First-principles data

At the DFT-r2SCAN level, BiSb3Te6 in Imm2, no. 44 shows an a-axis lattice constant of 4.419 Å, a b of 6.371 Å, a lattice parameter c of 23.06 Å, a crystallographic density Dx of 6.853 g/cc, a mean nearest-neighbour distance of 3.083 Å and a shortest interatomic distance d_min of 3.004 Å. According to PBEsol+D3, a freestanding sheet of LaH2Cl in R-3m, no. 166 (layer count 1) has an electron affinity (EA) of 3.82 eV. According to BEEF-vdW, the (110) surface of Fr3IrF6 in Fm-3m (13.6 Å film) (remark: doubtful: the cells may differ in a second way, such as a distortion that only some of them made, so their differences needn't come from the stated change) has a valence band maximum below the vacuum level of 3.50 eV. At the DFT-PBEsol level, RbAlF2Cl2 in P4/mmm, no. 123 shows a C44 of 31.36 GPa, a ν_VRH of 0.238, a vL (polycrystal) of 5.628 km s⁻¹, a vt (polycrystal) of 3.301 km s⁻¹ and an elastic-constant Debye temperature TD of 408.7 K. At the DFT-PBEsol level, a neutral Ti interstitial in Ba2Ti2O5 in P4/mmm (36-atom cell, from the pure elements) shows a defect formation enthalpy ΔHf of 4.18 eV. At the SevenNet-l3i5 (machine-learned potential) level, CaBiO2I in Cmcm, no. 63 shows a lowest zone-centre optic mode frequency (negative when imaginary) of 40.84 cm-1. At the DFT-PBEsol level, LiLuTe2 in P-3m1, no. 164 shows a volume per atom of 26.4 A^3/atom. At the r2SCAN+rVV10 level, a (010)-oriented Pb3SSe2 surface in P21/m, no. 11 (8.5 Å thick) (remark: doubtful: it includes the strain energy of another functional's geometry) shows an E_surf of 0.47 J m⁻². According to DFT (LDA), Se substituting for I (2-fold site) in PtPbBi6I12 in R-3, no. 148 (1 in every 24 substituted) (remark: doubtful: it includes the strain energy of another functional's geometry) has an energy of substitution of 0.96 eV. At the PET-OMat-S (machine-learned potential) level, LaTi2Zn9 in R-3m, no. 166 shows an enthalpy of formation of -0.24 eV atom⁻¹. At the DFT-HSE06 level, Pb substituting for In (7-fold site) in Au5In3 in Cmcm, no. 63 (1 in every 12 substituted) shows a density of states within about 0.4 eV of the Fermi energy of 0.268 states/eV per atom. At the DFT-HSE06 level, Ga substituting for Al in MnAlF5 in Cmcm, no. 63 (1 in every 6 substituted) shows a calculated largest energy gap near the Fermi level of 5.487 eV, a calculated energy of the lowest unoccupied state relative to the highest occupied state of 5.487 eV, a cell spin magnetic moment of 30 Bohr magnetons and a largest local magnetic moment (spin contribution) of 4.407 Bohr magnetons. According to DFT (LDA), Pb substituting for Al in In2AlBP4 in Amm2, no. 38 (1 in every 4 substituted) (remark: doubtful: it includes the strain energy of another functional's geometry) has an energy of substitution of 2.41 eV. According to B3PW91, K2Cu3Se4O12 in P-1 has a calculated energy of the lowest unoccupied state relative to the highest occupied state of 3.205 eV and a largest local magnetic moment (spin contribution) of 0.739 Bohr magnetons. According to SevenNet-l3i5 (machine-learned potential), the (11-20) surface of CoCuSnBi in P3m1 (8.1 Å film) (remark: doubtful: this method may have relaxed the cell to another structure than the given one) has an E_surf of 0.75 J m⁻². At the HSE12s level, Al substituting for Ga (site 3 of 3) in LaGa3 in C2/m (1 in 24) shows a density of states within about 0.4 eV of the Fermi energy of 0.210 states/eV per atom. At the PBEsol+DMFT level, a neutral Co-on-Si antisite (site 1 of 3) in Mn3Co8Si5 in Pm-3m, no. 221 (32-site supercell) shows a largest long-lived d-shell local moment in the paramagnetic state of 3.335 Bohr magnetons and a max. instantaneous d moment of 3.526 Bohr magnetons. At the DFT-PBEsol level, In4AlP4As in I-4m2, no. 119 shows a directionally averaged hole effective mass (harmonic mean) of 0.144 m_0, a modulus of rigidity (Hill average) of 33.03 GPa, a Young's modulus (Voigt–Reuss–Hill average) of 85.31 GPa, a C11 of 120.3 GPa and a C12 of 31.72 GPa. According to DFT-PBEsol, a (100)-oriented BaPtAuBi2 surface in P21/m, no. 11 (10.0 Å thick) has a workfunction of 3.66 eV. At the N12-SX level, Zr6TiBi2 in P31m (remark: doubtful: the average over energy may be far from the value at the Fermi level itself, and can even change the other way) shows a density of states within about 0.4 eV of the Fermi energy of 0.552 states/eV per atom. At the DFT-PBEsol level, Mg2Cd3S4Te in R3m, no. 160 (remark: without LO-TO splitting) shows a top zone-centre optical mode of 375 cm-1. According to DFT-PBEsol, a (100)-oriented Au2AgIn surface in I-4m2, no. 119 (4.1 Å thick) (remark: doubtful) has a workfunction of 4.37 eV. According to DFT-r2SCAN, a neutral S vacancy in Ti7As2S2 in Imm2 (33-atom cell, from the pure elements) has a defect formation enthalpy ΔHf of 4.73 eV. According to r2SCAN+rVV10, Li substituting for Ni in HfNi2Si2 in I4/mmm (1 in 10) has an energy of substitution of 0.96 eV. According to DFT-PBEsol, Cr5Te6Se2 in C2/m has a density of states within about 0.4 eV of the Fermi energy of 0.432 states/eV per atom, a degree of spin polarisation around EF of 67.04 % and a largest local magnetic moment (spin contribution) of 2.936 Bohr magnetons. According to AM05, Lu5Sc3C6 in P1, no. 1 has a calculated bandgap energy of 0.41 eV. At the DFT-PBEsol level, a freestanding sheet of BiAsSe3 (remark: doubtful) shows a valence band maximum below the vacuum level of 5.72 eV. According to r2SCAN+rVV10, IrNiSe4 in C2/m has a density of states within about 0.4 eV of the Fermi energy of 0.410 states/eV per atom. According to DFT-HSE06, a (110)-oriented TiIr2In surface in P4/mmm, no. 123 (8.4 Å thick) has a density of states within about 0.2 eV of the Fermi energy of 0.519 states/eV per atom. According to DFT-r2SCAN, the (11-20) surface of LaTlSSe in R3m (4.3 Å film) has a calculated Eg (direct) of 2.836 eV. At the TPSS level, a (010)-oriented Cd2SeTe surface in Pmn21, no. 31 (8.9 Å thick) (remark: doubtful: it includes the strain energy of another functional's geometry) shows an E_surf of 0.18 J m⁻². At the DFT-HSE06 level, a (101) thin film of CuGa2Te4 (~10 Å thick, indexed on the ordered crystal's axes, outermost Te replaced by S) shows a workfunction of 5.92 eV.